Computed values

| Compound | System | Method | Si-C distance at the transition state (a bond that the reaction forms) [Å] | H-Si distance at the transition state (a bond that the reaction forms) [Å] | Si-H distance at the transition state (a bond that the reaction breaks) [Å] | Lower bound on the transition state's imaginary frequency [cm-1] |
|---|---|---|---|---|---|---|
| clean Si(001)-(2×1) surface | reaction Si2H6(g) → Si2H5* + H* (dissociative adsorption; Si2H5 goes to the C atom and H to the Si atom) at the two atoms of one dimer (bare Si and bare C), 2.36 nm² cell | r2SCAN+rVV10 | 2.69 | 1.68 | 1.62 | 129 |